Calculated properties

Crystal  Symmetry  System  Functional  ΔH_f [eV/atom]
Ti2Co2Ir2GaAl  P-4m2  -  r²SCAN  -0.8
Ni2SbTe2  P63/mmc  -  r²SCAN+rVV10  -0.3
BaMg2O3  Immm  -  r²SCAN  -2.9
CoB4O7 (cobalt tetraborate)  Cmcm  -  r²SCAN+U  -2.4
GaRhO3  R-3c  random mixed crystal  r²SCAN  -1.5
monoclinic germanium arsenide  -  -  r²SCAN+rVV10  -0.1
monoclinic lanthanum oxyorthosilicate  -  -  r²SCAN  -3.6
Nb0.5Ti1.5AlC  P63/mmc  random mixed crystal  r²SCAN  -0.8
Ga0.9In0.1TaO4  P2/c  random alloy  r²SCAN  -2.7
W1.25Ta3.75Si3  I4/mcm  random mixed crystal  r²SCAN  -0.5
C10H14Cd2Cl4CuN4O8  P-1  -  r²SCAN+rVV10  -0.7
ZrGe2 (zirconium digermanide)  Cmcm  -  r²SCAN  -0.6